Within r2SCAN meta-GGA, the monoclinic ZnB2O4(100) surface [C2/c, No. 15] (terminated by B over 2 O) is found to have a surface energy per unit area of 0.52 J m⁻².

Within r2SCAN meta-GGA, the (010) surface of La5Ge2C2 [Pbam] (ending in La over Ge) is found to have a surface energy per unit area of 0.92 J m⁻².

the EuPd$_{2}$P$_{2}$(1 0 1) surface [I4/mmm, no. 139] (terminated by a half layer of Eu over Pd) was studied in r2SCAN meta-GGA, where its surface energy per unit area equals 1.11 J m⁻².

The (20-1) surface of Sr2Ti6O13 [C2/m] (ending in O over O and Sr) was studied in r²SCAN+U, where its surface energy per unit area equals 0.81 J m⁻².

Within r2SCAN meta-GGA, the Be$_{2}$Sn$_{2}$As$_{3}$P(1 0 0) surface [C2, no. 5] (terminated by a half layer of As over BeSn) is found to have a surface energy per unit area of 0.92 J m⁻².

the LaPdIn$_{2}$(0 2 1) surface [Cmcm, no. 63] (terminated by La over In) was studied in r2SCAN meta-GGA, where its surface energy per unit area equals 0.88 J m⁻².

Within r2SCAN meta-GGA, the (011) surface of Na4SnO4 [P-1] (ending in Na over NaO) is found to have a surface energy per unit area of 0.52 J m⁻².

the Zr$_{4}$N(1 1 0) surface [Cmce, no. 64] (terminated by 2 Zr over N) was studied in r2SCAN meta-GGA, where its surface energy per unit area equals 2.36 J m⁻².

Within r²SCAN+rVV10, the K$_{3}$BS$_{3}$(1 0 $\bar{1}$) surface [P2$_{1}$/c, no. 14] (terminated by K over KS) is found to have a surface energy per unit area of 0.37 J m⁻².

The (010) surface of CsMn2V2O7Cl [Pma2] (ending in half a plane of Mn2Cl2 over Cs) was studied in r²SCAN+U, where its surface energy per unit area equals 0.51 J m⁻².

Within r²SCAN+rVV10, the ScSe$_{5}$(0 0 1) surface [Cmcm, no. 63] (terminated by Se over Se and ScSe) is found to have a surface energy per unit area of 0.50 J m⁻².

Within r2SCAN meta-GGA, the (001) surface of BaCu2As2 [I4/mmm] (ending in half a plane of Ba over As) is found to have a surface energy per unit area of 0.66 J m⁻².

Within r²SCAN+rVV10, the Cu$_{2}$HgSnSe$_{4}$(1 1 0) surface [Pmn2$_{1}$, no. 31] (terminated by Se over Hg) is found to have a surface energy per unit area of 0.34 J m⁻².

the MgNi$_{4}$O$_{8}$(10$\bar{1}$4) surface [R$\bar{3}$m, no. 166] (terminated by a half layer of Ni over 2 O) was studied in r²SCAN+U, where its surface energy per unit area equals 1.75 J m⁻².

the Mg$_{6}$Ga$_{2}$N(1 1 1) surface [Fm$\bar{3}$m, no. 225] (terminated by Mg$_{3}$Ga over N) was studied in r2SCAN meta-GGA, where its surface energy per unit area equals 0.79 J m⁻².

Within r2SCAN meta-GGA, the SrZn$_{2}$F$_{6}$(10$\bar{1}$1) surface [P$\bar{3}$1m, no. 162] (terminated by F over F and Zn) is found to have a surface energy per unit area of 0.52 J m⁻².